First-principles data

According to HISS + transition-state theory with r²SCAN prefactors, H interstitial in 1:3:2 (In:Ga:Zn) amorphous In-Ga-Zn oxide (mean across sites) (remark: a learned potential made the glass; not checked against measurements; in r2SCAN it would probably ionise first at some sites) has a log10 of the lowest-barrier hop's rate per second (charge -1, H moves among the metals, at 100 °C) of 1.5, a log10 of the lowest-barrier hop's rate per second (charge -1, H moves among the metals, at 250 °C) of 4.7 and a log10 of the lowest-barrier hop's rate per second (charge -1, H moves among the metals, at 400 °C) of 6.3.